- hydroxylated (0001) slab of wurtzite ZnO (bridging OH: 5.6 nm⁻²), surface Zn atom (bonded to 4 O; 1.3 Å below the adsorbate-free surface's top heavy atom) beside the adsorbed product of the step O-Sn(OMe)3* + H2O → O-Sn(OH)(OMe)2* + MeOH (earlier: Sn(OMe)4 monomer binds at O-H and loses OMe as MeOH), at a coverage of 0.92/nm²: r2SCAN ΔSCF on r2SCAN+rVV10 geometries (remark: its lab check passed, but had no case like this; the slab has an unscreened polarization field; the slab's own field lowers the top's lines by roughly 0.2 eV against the substrate's; the product may have lower forms) Zn 2p3/2 binding energy shift relative to the substrate peak 0.69 eV, Zn 2p3/2 core-level shift excluding final-state screening, relative to the same line of the substrate 0.52 eV